r2SCAN+rVV10 predicts that CaGa2Cl8 [C2/m] has an average volume per atom of 27.7 Å^3/atom.
r2SCAN predicts that Mg₈RhPd₂ [Immm, no. 71] has a ΔH_f of -0.40 eV per atom.
r2SCAN+U+rVV10 gives RbCu₂MoBr₈ [P1̄, no. 2] an unsigned quadrupole coupling constant (QCC) of Cu of 66.8 MHz, a Cu NQR frequency ν_NQR (highest line) of 33.5 MHz, an electric field gradient V_zz at Mo of 0.99 ×10²¹ V/m², an electric field gradient asymmetry η at the molybdenum nucleus of 0.61, an unsigned quadrupole coupling constant (QCC) of Mo of 0.524 MHz and a Mo NQR frequency ν_NQR (highest line) of 0.148 MHz.
r2SCAN gives K₂Sn(NH₂)₆ [R3̄, no. 148] a calculated band gap E_g of 2.96 eV.
r2SCAN predicts that Ti4RuRh3 [P4/mmm] has a second-order elastic constant C11 of 243 GPa, a second-order elastic constant C12 of 219 GPa, a second-order elastic constant C13 of 169 GPa, a second-order elastic constant C33 of 300 GPa, a second-order elastic constant C44 of 66.4 GPa and a second-order elastic constant C66 of 69.2 GPa.
r2SCAN gives ZrRhAu₂ [I4/mmm, no. 139] a real part of the relative permittivity at 633 nm of 22 and an imaginary dielectric function ε_2(633 nm) of 25.
r2SCAN+U+rVV10 gives KPbFe2Br8 [C2/m] a nearest-neighbour Fe–Br distance of 2.36 Å, a nearest-neighbour Pb–Br distance of 2.99 Å and a nearest-neighbour K–Br distance of 3.30 Å.
r2SCAN predicts that HfZrPd [P4/nmm] has a plasma energy of 4.50 eV, a square root of the mean-square Fermi velocity of 5.07 ×10⁵ m/s, a product of electrical resistivity ρ and carrier mean free path λ of 12.9 ×10⁻¹⁶ Ω m², an ω_p,min of 3.96 eV, a max. plasma freq. of 4.75 eV and a resistivity × MFP along the best axis of 11.8 ×10⁻¹⁶ Ω m².